WSSe, Sb$_{\mathrm{W}}$ center (next to 4 S and 2 Se) in a sheet, with 12.5% antimony
functional: r²SCAN
vacuum work function: 5.24 eV

Ta-W-Mo compound Ta$_2$W$_3$Mo$_2$ (space group R$\bar{3}$m, #166), (10$\bar{1}$1)-oriented surface, 11.4 Å thick film
functional: EAM (force field)
specific surface energy: 2.88 J m-2

Co-Sn compound CoSn (space group P6$_3$/mmc, #194), (10$\bar{1}$0)-oriented surface, 6.7 Å thick film
functional: r²SCAN
vacuum work function: 4.26 eV

copper nickel vanadium oxide CuNi$_3$V$_4$O$_{14}$ (space group P1, #1)
functional: AM05
magnetic moment per atom: 0.32 μB/atom

calcium thiosilicate (space group Fddd, #70), (010)-oriented surface, 11.9 Å thick film
functional: HSE03
conduction band minimum below the vacuum level: 3.03 eV

Sr-Pd-Ag compound Sr$_2$PdAg (space group P4/mmm, #123), La$_{\mathrm{Sr}}$ center, 1/16 substitution
functional: r²SCAN
unit cell dimension a: 3.794 Å
lattice parameter c: 7.607 Å
mean dopant–neighbour distance over the 14 closest atoms: 3.437 Å
per-atom volume change ΔV/V$_0$: -0.046 %

CaHCl$_2$ (space group P$\bar{1}$, #2), Se$_{\mathrm{Cl}}$ center (site 1 of 2), 1/20 substitution
functional: ωB97X
remark: doubtful
theoretical maximum gap around the Fermi energy: 6.916 eV

Fe-Co-Al compound Fe$_2$Co$_2$Al$_7$ (space group C2/m, #12), (010)-oriented surface, 7.4 Å thick film
functional: PBEsol
electronic density of states near the Fermi level (within about 0.2 eV): 0.688 states/eV per atom
spin polarization around the Fermi energy: -8.68 %
highest spin magnetic moment among all atomic sites: 1.134 μ_B

Lu2CCl2 (space group R-3m), sheet, 1 layer
functional: TM
m$_h$* (harmonic average over directions): 0.737 m_0

Pd-Ni-Cu compound PdNi$_4$Cu$_4$ (space group I4/mmm, #139)
functional: MACE-MPA-0 (machine-learned potential)
average volume per atom: 12.0 A^3/atom

Pt5Cu2Ga (space group Pbam), (100) surface, 13.4 Å film
functional: r2SCAN+SOC
vacuum work function: 4.90 eV

titanium vanadium antimonide Ti$_{10}$VSb$_5$ (space group C2, #5), Vac$_{\mathrm{Sb}}$ (q = 0) center (next to 10 Ti), 32-atom supercell, elemental reference states
functional: r²SCAN
E$_{form}$: 3.98 eV

lanthanum silver oxide LaAgO (space group P4/nmm, #129), (100)-oriented surface, 8.0 Å thick film
functional: HISS+SOC
conduction band minimum below the vacuum level: 2.40 eV

Ga$_8$P$_7$As (space group P3m1, #156), Zn$_{\mathrm{Ga}}$ center (site 6 of 8), 1/24 substitution
functional: LDA
theoretical maximum gap around the Fermi energy: 0.904 eV
theoretical energy of the lowest unoccupied state relative to the highest occupied state: 0.000 eV

HfZrSe2Te2 (space group C2/m)
functional: rev-vdW-DF2
average volume per atom: 27.3 A^3/atom

scandium aluminum nitride Sc$_6$AlN$_7$ (space group I4/mmm, #139), Zr$_{\mathrm{Sc}}$ center (site 1 of 3), with 16.7% zirconium
functional: r²SCAN
theoretical energy of the lowest unoccupied state relative to the highest occupied state: 0.000 eV

H$_2$P$_2$ZrO$_6$ (space group P$\bar{3}$, #147), sheet, number of layers: 1
functional: HISS
VBM depth below vacuum: 8.70 eV

barium magnesium sulfide BaMgS$_2$ (space group Pnma, #62), (100)-oriented surface, 3.6 Å thick film
functional: r2SCAN+SOC
remark: doubtful: it includes the strain energy of another functional's geometry
specific surface energy: 0.60 J m-2

Y-Ir-Ni compound Y$_5$Ir$_4$Ni (space group P4/mmm, #123), (110)-oriented surface, 4.7 Å thick film
functional: GAM
remark: doubtful
electronic density of states near the Fermi level (within about 0.2 eV): 0.572 states/eV per atom

Pd2Al (space group I4/mmm)
functional: LDA
remark: doubtful: it includes the strain energy of another functional's geometry
E$_{form}$: -0.80 eV atom⁻¹

Ni-Ga compound NiGa$_5$ (space group I4/mcm, #140), Pt$_{\mathrm{Ni}}$ center, 1/4 substitution
functional: r²SCAN
remark: doubtful
electronic density of states near the Fermi level (within about 0.4 eV): 0.214 states/eV per atom

Cu$_2$Sc$_2$Ba$_3$O$_5$S$_2$ (space group I4/mmm, #139), Cd$_{\mathrm{Cu}}$ center, 1/4 substitution
functional: r²SCAN
total magnetization of the cell: 0.961 μ_B
highest spin magnetic moment among all atomic sites: 0.199 μ_B

RbKSe5 (space group Cm)
functional: r²SCAN
unit cell dimension a: 10.81 Å
lattice parameter b: 8.454 Å
lattice parameter c: 5.185 Å

Zr$_6$NO$_2$ (space group Pnnm, #58), (001)-oriented surface, 9.7 Å thick film
functional: vdW-DF2
remark: doubtful: it includes the strain energy of another functional's geometry
specific surface energy: 1.54 J m-2

TiAu8 (space group I4/mmm), neutral Au vacancy (next to 11 Au and 1 Ti), 27-atom cell, Au-rich
functional: r2SCAN+SOC
remark: doubtful: it includes the strain energy of another functional's geometry
E$_{form}$: 0.57 eV

AgMnBr3 (space group C2/m), neutral Mn-on-Ag antisite, 30-atom cell
functional: r²SCAN
total magnetization of the cell: 34 μ_B
highest spin magnetic moment among all atomic sites: 4.494 μ_B

W2Rh9Ga (space group P4/mmm), Ta substituting for W, 1 in 8
functional: r²SCAN
substitution energy E$_{sub}$: -1.38 eV

Fe-Co-Pt compound Fe$_9$Co$_2$Pt (space group P4/mmm, #123), V$_{\mathrm{Fe}}$ (q = 0) center (next to 4 Co and 10 Fe), simulation box of 24 atoms
functional: HSEsol
electronic density of states near the Fermi level (within about 0.4 eV): 0.321 states/eV per atom
spin polarization around the Fermi energy: -36.07 %
total magnetization of the cell: 58.6 μ_B
highest spin magnetic moment among all atomic sites: 3.277 μ_B

B2 rhodium aluminide, Co$_{\mathrm{Rh}}$ center, 1/16 substitution
functional: r²SCAN
electronic density of states near the Fermi level (within about 0.4 eV): 0.311 states/eV per atom

indium aluminum antimonide InAl$_2$Sb$_3$ (space group Pm, #6), Sb$_{\mathrm{In}}$ (q = 0) center (site 2 of 2), simulation box of 48 atoms
functional: r²SCAN
mean outward displacement of first-shell atoms from the defect site: 0.141 Å
largest host-atom relaxation distance: 0.213 Å

magnesium iridium antimonide Mg$_2$Ir$_3$Sb (space group P$\bar{3}$m1, #164)
functional: SevenNet-0 (machine-learned potential)
E$_{form}$: -0.34 eV atom⁻¹

Ni5AlIn2 (space group Cmmm)
functional: MACE-MPA-0 (machine-learned potential)
enthalpy of mixing ΔH$_{mix}$ from the Cmmm end members Ni$_5$Al$_3$ and Ni$_5$In$_3$: 28.70 meV per atom